Computed values

Calculations on zinc replacing aluminum in IrCuAl2 (#123) (25% Zn doping) with r2SCAN meta-GGA yield a density of states within about 0.4 eV of the Fermi level of 0.262 states/eV per atom.